DFT results

With harmonic transition-state theory on r2SCAN+rVV10//rev-vdW-DF2, we obtain for the step Ru(acac)2(CO)2* → Ru(acac)(CO)2* + acac* on an Ru(0001) slab carrying 23.9 preadsorbed B per nm² (1.59 nm² cell, acac: acetylacetonate) (remark: the same calculation in rev-vdW-DF2 missed its lab check on clean surfaces' barriers; the surface itself rearranges; the search may have missed a lower arrangement of the layer; only an estimate, as no saddle converged; may be too fast, as any rise to the separated fragments isn't counted) a log10 of the forward rate constant in s⁻¹ at 200 °C of -8.4, a log10 of the forward rate constant in s⁻¹ at 300 °C of -4.7, a log10 of the forward rate constant in s⁻¹ at 400 °C of -2.2 and a reactive sticking coefficient at 300 °C (log10) of -8.1.
Calculations on AlH3(N(CH3)3) adsorbed on Pt(111) with detailed balance with unit sticking on optB88-vdW//rev-vdW-DF2 (remark: the same calculation in rev-vdW-DF2 missed its lab check on binding energies) yield a log10(k_des/s⁻¹) at 200 °C of 9.4, a log10(k_des/s⁻¹) at 300 °C of 10.4 and a log10(k_des/s⁻¹) at 400 °C of 11.1.